Calculated properties

formula; case; method; remark; result
clean Mo(110) single-crystal surface; ordered monolayer of the amine C8H19N (R-NH2 → RNH2*, R = octyl), 1-molecule cell, 4.77 molecules/nm²; r2SCAN+rVV10 on rev-vdW-DF2 geometries; "this kind of calculation missed its lab check; such changes were mostly too negative"; change in work function on coating -2.86 eV
amorphous indium gallium zinc oxide with an atomic ratio of In:Ga:Zn = 1:3:6; "Ga atom (bonded to 4 O; 2.73 Å from the defect) (the lower in coupling of 2 such) at an O vacancy holding two H (charge +2; as one H on metal and a hydroxyl; the missing O was bonded to 1 Ga and 3 Zn; nearest metals Ga at 1.7 Å, Zn at 2.0 Å, Zn at 2.1 Å, Zn at 2.4 Å and Ga at 3.3 Å)"; DFT-r2SCAN; "such values missed their lab check; a learned potential made the glass; includes a lasting rearrangement of the glass; the sign means little, as η is near 1"; "quadrupole coupling C_Q of ⁷¹Ga 10.9 MHz; field-gradient asymmetry η 0.91"
surface reaction cyclo[C(CH2CH3)(SiCl3)CHCHCHCH]* → cyclo[C(CH2CH3)(SiCl2)CHCHCHCH]* + Cl* on a CsCl-type RuSi(110) surface terminated by both Ru and Si; -; optB88-vdW//rev-vdW-DF2; the same calculation in rev-vdW-DF2 missed its lab check; "activation barrier from the adsorbed reactant 0.66 eV; energy of the transition state relative to the gas-phase reactant -0.26 eV"
(Er, F) co-doped anatase TiO2 (1 Er_Ti + 1 F_O in 8 f.u.); lowest-energy configuration found, relaxed at zero stress, space group Cm, ideal anatase axes a ≤ b, single domain, clamped, 0 K; DFT (LDA); "the same calculation in r2SCAN+rVV10 missed its lab check; functionals disagree on whether it's polar; the cell is polar, so this may be a frozen ferroelectric's response"; "permittivity between fields of ±1 MV/cm (along b) 78.2; polarization induced by 1 MV/cm (along b) 6.83 μC/cm²; energy density stored at 1 MV/cm (along b) 3.24 J/cm³"